double perovskite MgLa2GeO6, indium substituting for magnesium, sublattice concentration 1/4 by r²SCAN → lattice constant a 5.594 Å, lattice constant c 13.47 Å, mean distance from the doped site to its 6 nearest neighbours 2.176 Å, change in volume per atom 3.686 %
intermetallic WIrNi4 [F-43m, #216] by r²SCAN → lattice constant a 6.539 Å, density 14.51 g/cm³, mean distance to the nearest neighbour 2.445 Å, mean distance from Ir to its 16 nearest neighbours 2.741 Å
Mo2VReTe8 (molybdenum vanadium rhenium telluride) [Pmm2, #25], bromine substituting for tellurium (next to 2 Mo and 1 Re), x_Br = 6.25% by r2SCAN+rVV10 → lattice constant a 3.497 Å, lattice constant b 14.21 Å, lattice constant c 6.209 Å, mean distance from the doped site to its 3 nearest neighbours 2.624 Å, change in volume per atom 0.272 %
ilmenite lithium niobate, ruthenium substituting for niobium, sublattice concentration 1/8 by r²SCAN → lattice constant a 5.190 Å, lattice constant c 14.20 Å, mean distance from the doped site to its 6 nearest neighbours 1.967 Å, change in volume per atom -0.907 %
LiNbO3-type ZnTiO3 [R3c], Pb substituting for Zn, 1 in 8 by HSE → lattice constant a 5.161 Å, lattice constant c 13.72 Å, mean distance from the doped site to its 6 nearest neighbours 2.445 Å, change in volume per atom 3.086 %
MgZn3S4 [I-42m], Se substituting for S, 1 in 16 by r²SCAN → lattice constant a 5.477 Å, lattice constant c 10.92 Å, mean distance from the doped site to its 4 nearest neighbours 2.454 Å, change in volume per atom 0.992 %
Zn3V2O8 (zinc orthovanadate) [Cmce, #64], iridium substituting for vanadium, sublattice concentration 1/4 by r²SCAN → lattice constant a 6.065 Å, lattice constant b 11.57 Å, lattice constant c 8.291 Å, mean distance from the doped site to its 4 nearest neighbours 1.867 Å, change in volume per atom 0.992 %
Cu2HgSnS4 (copper mercury tin sulfide) [I-42m, #121], cadmium substituting for copper, x_Cd = 12.5% by r²SCAN → lattice constant a 5.661 Å, lattice constant c 11.00 Å, mean distance from the doped site to its 4 nearest neighbours 2.541 Å, change in volume per atom 3.247 %
YIrAsO [P4/nmm, #129], tin substituting for iridium, sublattice concentration 1/8 by r²SCAN → lattice constant a 3.998 Å, lattice constant c 8.444 Å, change in volume per atom 3.212 %
Fe3Al [Fm-3m], Hf substituting for Al, 1 in 8 by r²SCAN → lattice constant a 5.831 Å, mean distance from the doped site to its 8 nearest neighbours 2.572 Å, change in volume per atom 2.365 %
Co3C2Se2O10 [C2/m, #12] by r²SCAN → lattice constant a 9.168 Å, lattice constant b 6.462 Å, lattice constant c 7.784 Å
LaPt4Ga6 [P-6m2], Au substituting for Pt (8-fold site), 1 in 12 by r²SCAN → lattice constant a 7.406 Å, lattice constant c 4.042 Å, mean distance from the doped site to its 8 nearest neighbours 2.750 Å, change in volume per atom 0.694 %